Simulation summary

Task: estimate the r2SCAN+rVV10 result for C6N4(11-1) surface (P21/c).
Answer: surface energy per unit area 0.16 J m⁻²

Q: What does r2SCAN+rVV10 give for Au3Sb4Sm3(111) surface (I-43d)?
A: The surface energy per unit area is 1.22 J m⁻².

Task: estimate the r2SCAN+rVV10 result for Cd2Cs3HgSe9Y3(010) surface (Cmcm).
Answer: surface energy per unit area 0.39 J m⁻²

Task: estimate the r2SCAN+rVV10 result for As3CuSn2(001) surface (Cc).
Answer: surface energy per unit area 0.79 J m⁻²

Task: estimate the DFT (r2SCAN) result for Al5La3O12 garnet(110) surface (remark: may be polar).
Answer: surface energy per unit area 1.80 J m⁻²

Q: What does r2SCAN+U give for MnNa2O8S2(001) surface (C2/c)?
A: The surface energy per unit area is 0.38 J m⁻².

Task: estimate the DFT (r2SCAN) result for alpha-C2Th(10-1) surface (C2/c).
Answer: surface energy per unit area 1.03 J m⁻²

Task: estimate the r2SCAN+D4 result for MoO8WZr(0001) surface (P3m1).
Answer: surface energy per unit area 0.24 J m⁻²

Q: What does DFT (r2SCAN) give for the (210) surface of HgCdTe2 (P-4m2)?
A: The surface energy per unit area is 0.24 J m⁻².

Q: What does DFT (r2SCAN) give for the (-111) surface of NaAg7Ga8Se8S8 (P1)?
A: The surface energy per unit area is 0.39 J m⁻².

Task: estimate the DFT (r2SCAN) result for the (010) surface of HoTaO4 (P2/c).
Answer: surface energy per unit area 0.84 J m⁻²

Q: What does r2SCAN+rVV10 give for the (110) surface of HgCd3Se4 (Pmn21)?
A: The surface energy per unit area is 0.38 J m⁻².

Q: What does r2SCAN+rVV10 give for O9S2Zn3(310) surface (C2/c)?
A: The surface energy per unit area is 0.66 J m⁻².

Task: estimate the DFT (r2SCAN) result for ordered Mg0.25Zn0.75O(10-1) surface (Cm).
Answer: surface energy per unit area 1.22 J m⁻²

Task: estimate the DFT (r2SCAN) result for the (201) surface of Rb16CuHg7F32 (Pmmm).
Answer: surface energy per unit area 0.26 J m⁻²

Task: estimate the r2SCAN+rVV10 result for La3OSi2(1-10) surface (P-1).
Answer: surface energy per unit area 0.83 J m⁻²

Q: What does DFT (r2SCAN) give for AgCaP(11-24) surface (P63/mmc)?
A: The surface energy per unit area is 0.85 J m⁻².

Q: What does DFT (r2SCAN) give for GeZr3(201) surface (P42/n)?
A: The surface energy per unit area is 1.90 J m⁻².

Task: estimate the DFT (r2SCAN) result for full-Heusler AlCo2Cr(210) surface.
Answer: surface energy per unit area 2.68 J m⁻²

Q: What does r2SCAN+rVV10 give for ordered In0.75Al0.25As(331) surface (P-43m) (remark: may be polar)?
A: The surface energy per unit area is 0.92 J m⁻².

Q: What does DFT (r2SCAN) give for IrO12Sc6(21-31) surface (R-3)?
A: The surface energy per unit area is 1.20 J m⁻².

Q: What does DFT (r2SCAN) give for LaNiO6RuSr(20-1) surface (Cm) (remark: may be polar)?
A: The surface energy per unit area is 1.42 J m⁻².

Task: estimate the DFT (r2SCAN) result for La2O7Pb2(111) surface (Fd-3m).
Answer: surface energy per unit area 1.01 J m⁻²

Q: What does DFT (r2SCAN) give for the (102) surface of Pt6Si5 (P21/m)?
A: The surface energy per unit area is 1.65 J m⁻².

Q: What does r2SCAN+rVV10 give for N2OZr8(010) surface (C2/m)?
A: The surface energy per unit area is 2.14 J m⁻².

Q: What does DFT (r2SCAN) give for S2Ti(0001) surface (P-3m1)?
A: The surface energy per unit area is 0.05 J m⁻².

Q: What does DFT (r2SCAN) give for Cu3Mg2Pt(20-25) surface (R-3m)?
A: The surface energy per unit area is 1.55 J m⁻².

Q: What does DFT (r2SCAN) give for HfMoNb2(103) surface (Immm)?
A: The surface energy per unit area is 2.48 J m⁻².

Q: What does r2SCAN+rVV10 give for Ca2Ga2O5(010) surface (Ima2)?
A: The surface energy per unit area is 1.46 J m⁻².

Task: estimate the DFT (r2SCAN) result for AsBGe2(112) surface (I-42d).
Answer: surface energy per unit area 1.14 J m⁻²

Q: What does DFT (r2SCAN) give for InNi2Y2(061) surface (Cmmm) (without spin polarization)?
A: The surface energy per unit area is 1.31 J m⁻².

Task: estimate the DFT (r2SCAN) result for Co2Fe15Sm2(310) surface (Cm).
Answer: surface energy per unit area 1.99 J m⁻²